Within DFT-r2SCAN, La2IrInC in P4/mmm is found to have a plasma frequency of 4.67 eV, a rms Fermi velocity of 5.71 ×10⁵ m/s, a resistivity times mean free path of 13.8 ×10⁻¹⁶ Ω m², a lowest plasma frequency of 4.40 eV, a highest plasma frequency of 5.18 eV and a resistivity times mean free path along best axis of 11.2 ×10⁻¹⁶ Ω m².

Within DFT-r2SCAN, Nb3Mo3AlSn in R3 is found to have a plasma frequency of 1.84 eV, a rms Fermi velocity of 2.13 ×10⁵ m/s, a resistivity times mean free path of 34.4 ×10⁻¹⁶ Ω m², a lowest plasma frequency of 1.76 eV, a highest plasma frequency of 2.00 eV and a resistivity times mean free path along best axis of 27.5 ×10⁻¹⁶ Ω m².

YbAgSb in Pnma was studied in DFT-r2SCAN, where its plasma frequency equals 1.37 eV, its rms Fermi velocity equals 2.62 ×10⁵ m/s, its resistivity times mean free path equals 80.6 ×10⁻¹⁶ Ω m², its lowest plasma frequency equals 0.97 eV, its highest plasma frequency equals 1.61 eV and its resistivity times mean free path along best axis equals 65.9 ×10⁻¹⁶ Ω m².

Within DFT-r2SCAN, V2CrRu in P4/mmm is found to have a plasma frequency of 4.91 eV, a rms Fermi velocity of 4.82 ×10⁵ m/s, a resistivity times mean free path of 10.6 ×10⁻¹⁶ Ω m², a lowest plasma frequency of 4.85 eV, a highest plasma frequency of 4.94 eV and a resistivity times mean free path along best axis of 10.5 ×10⁻¹⁶ Ω m².

Ta2Fe3Si in P6_3/mmc was studied in DFT-r2SCAN, where its plasma frequency equals 2.42 eV, its rms Fermi velocity equals 1.68 ×10⁵ m/s, its resistivity times mean free path equals 15.2 ×10⁻¹⁶ Ω m², its lowest plasma frequency equals 2.20 eV, its highest plasma frequency equals 2.81 eV and its resistivity times mean free path along best axis equals 12.3 ×10⁻¹⁶ Ω m².

Fe3Ni12Si in P4/mmm was studied in DFT-r2SCAN, where its plasma frequency equals 4.48 eV, its rms Fermi velocity equals 3.65 ×10⁵ m/s, its resistivity times mean free path equals 12.4 ×10⁻¹⁶ Ω m², its lowest plasma frequency equals 4.06 eV, its highest plasma frequency equals 4.68 eV and its resistivity times mean free path along best axis equals 11.2 ×10⁻¹⁶ Ω m².

Within DFT-r2SCAN, V4Mn3Ni in Pmmm is found to have a plasma frequency of 4.37 eV, a rms Fermi velocity of 3.68 ×10⁵ m/s, a resistivity times mean free path of 11.0 ×10⁻¹⁶ Ω m², a lowest plasma frequency of 4.03 eV, a highest plasma frequency of 4.71 eV and a resistivity times mean free path along best axis of 9.55 ×10⁻¹⁶ Ω m².

HfTa2Si in Cmcm was studied in DFT-r2SCAN, where its plasma frequency equals 3.03 eV, its rms Fermi velocity equals 3.32 ×10⁵ m/s, its resistivity times mean free path equals 20.3 ×10⁻¹⁶ Ω m², its lowest plasma frequency equals 2.73 eV, its highest plasma frequency equals 3.29 eV and its resistivity times mean free path along best axis equals 18.4 ×10⁻¹⁶ Ω m².